Calculated properties

## trigonal Hf2N3Sc (P-3m1), N self-interstitial (N_i)
DFT (r2SCAN) results
binding energy for single-N insertion: -2.55 eV
change in cell volume induced by one extra nitrogen atom: 13.9 Å³
M_tot(host cell + one N atom) − M_tot(host cell): 0.00 μB

## rhombohedral BPt (R-3m), N interstitial (N_i)
DFT (r2SCAN) results
remark: with the framework broken
binding energy for single-N insertion: -1.35 eV

## orthorhombic Fe4MnSi3 (Amm2), N interstitial (N_i)
DFT (r2SCAN) results
binding energy for single-N insertion: -0.21 eV
change in cell volume induced by one extra nitrogen atom: -5.5 Å³
M_tot(host cell + one N atom) − M_tot(host cell): -5.81 μB

## triclinic CuGe12P3Si16 (P1), N interstitial (N_i)
DFT (r2SCAN) results
remark: may include the filling of a band, with the framework broken
binding energy for single-N insertion: -0.11 eV

## tetragonal CuGa5Ti4 (P4/m), N interstitial (N_i)
DFT (r2SCAN) results
binding energy for single-N insertion: 1.58 eV
change in cell volume induced by one extra nitrogen atom: 5.8 Å³
M_tot(host cell + one N atom) − M_tot(host cell): 0.00 μB

## hexagonal Ge2Ni5 (P63cm), N interstitial (N_i)
DFT (r2SCAN) results
binding energy for single-N insertion: -1.46 eV
change in cell volume induced by one extra nitrogen atom: 8.5 Å³
M_tot(host cell + one N atom) − M_tot(host cell): 0.00 μB

## monoclinic C4O3Zr8 (C2/m), N interstitial (N_i)
DFT (r2SCAN) results
remark: with one O atom pushed out of its site, with the framework broken
binding energy for single-N insertion: 3.83 eV

## ZrO2 (Pca21), interstitial N
DFT (r2SCAN) results
binding energy for single-N insertion: -4.30 eV
change in cell volume induced by one extra nitrogen atom: 6.6 Å³
M_tot(host cell + one N atom) − M_tot(host cell): 1 μB

## orthorhombic Bi8Ca3Pd4 (Pbam), N interstitial (N_i)
r²SCAN+rVV10 results
binding energy for single-N insertion: -1.08 eV
change in cell volume induced by one extra nitrogen atom: 7.7 Å³
M_tot(host cell + one N atom) − M_tot(host cell): 0.00 μB

## anticotunnite Mg2Si, N interstitial (N_i)
DFT (r2SCAN) results
binding energy for single-N insertion: 0.74 eV
change in cell volume induced by one extra nitrogen atom: 5.0 Å³
M_tot(host cell + one N atom) − M_tot(host cell): 0.00 μB

## CoSi4 (I4/mmm), interstitial N
DFT (r2SCAN) results
binding energy for single-N insertion: -0.36 eV
change in cell volume induced by one extra nitrogen atom: 6.5 Å³
M_tot(host cell + one N atom) − M_tot(host cell): 0.00 μB

## hexagonal N6W5 (P63/mcm), N self-interstitial (N_i)
DFT (r2SCAN) results
binding energy for single-N insertion: -2.53 eV
change in cell volume induced by one extra nitrogen atom: 10.1 Å³
M_tot(host cell + one N atom) − M_tot(host cell): 0.00 μB

## rhombohedral Cd4HgS5 (R3m), N interstitial (N_i)
r²SCAN+rVV10 results
binding energy for single-N insertion: -3.27 eV
change in cell volume induced by one extra nitrogen atom: 8.4 Å³
M_tot(host cell + one N atom) − M_tot(host cell): 1 μB

## trigonal CNb2 (P-3m1), N interstitial (N_i)
DFT-PBEsol results
binding energy for single-N insertion: 2.73 eV
change in cell volume induced by one extra nitrogen atom: 2.0 Å³
M_tot(host cell + one N atom) − M_tot(host cell): 0.00 μB

## monoclinic Cd5HgO6 (C2/m), N interstitial (N_i)
DFT (r2SCAN) results
binding energy for single-N insertion: -3.40 eV
change in cell volume induced by one extra nitrogen atom: 19.6 Å³
M_tot(host cell + one N atom) − M_tot(host cell): 1.04 μB

## tetragonal Ag2BeSnTe4 (I-42m), N interstitial (N_i)
r²SCAN+rVV10 results
binding energy for single-N insertion: -1.78 eV
change in cell volume induced by one extra nitrogen atom: 2.2 Å³
M_tot(host cell + one N atom) − M_tot(host cell): 0.00 μB

## monoclinic C3Hf2V2 (C2/m), N interstitial (N_i)
DFT (r2SCAN) results
binding energy for single-N insertion: 1.39 eV
change in cell volume induced by one extra nitrogen atom: 0.6 Å³
M_tot(host cell + one N atom) − M_tot(host cell): 0.00 μB

## hexagonal B3Ru7 (P63mc), N interstitial (N_i)
DFT (r2SCAN) results
binding energy for single-N insertion: -1.76 eV
change in cell volume induced by one extra nitrogen atom: 9.6 Å³
M_tot(host cell + one N atom) − M_tot(host cell): 0.00 μB

## tetragonal C4GaTi8 (I4/m), N interstitial (N_i)
DFT (r2SCAN) results
binding energy for single-N insertion: 3.21 eV
change in cell volume induced by one extra nitrogen atom: 1.5 Å³
M_tot(host cell + one N atom) − M_tot(host cell): 0.00 μB

## orthorhombic HfN2Ti2 (Immm), N self-interstitial (N_i)
DFT (r2SCAN) results
binding energy for single-N insertion: 3.00 eV
change in cell volume induced by one extra nitrogen atom: -1.7 Å³
M_tot(host cell + one N atom) − M_tot(host cell): 0.00 μB

## monoclinic Al11GaMg17 (Cm), N interstitial (N_i)
DFT (r2SCAN) results
binding energy for single-N insertion: 1.14 eV
change in cell volume induced by one extra nitrogen atom: 4.3 Å³
M_tot(host cell + one N atom) − M_tot(host cell): 0.00 μB

## monoclinic HfO6Si2 (C2/c), N interstitial (N_i)
DFT (r2SCAN) results
remark: with one O atom pushed out of its site, with the framework broken
binding energy for single-N insertion: -3.93 eV

## tetragonal MnNi4 (I4/m), N interstitial (N_i)
DFT (r2SCAN) results
binding energy for single-N insertion: -0.55 eV
change in cell volume induced by one extra nitrogen atom: 6.5 Å³
M_tot(host cell + one N atom) − M_tot(host cell): -1.7 μB

## BiIn2Te3 (Immm), interstitial N
r²SCAN+rVV10 results
binding energy for single-N insertion: -1.83 eV
change in cell volume induced by one extra nitrogen atom: 10.6 Å³
M_tot(host cell + one N atom) − M_tot(host cell): 0.00 μB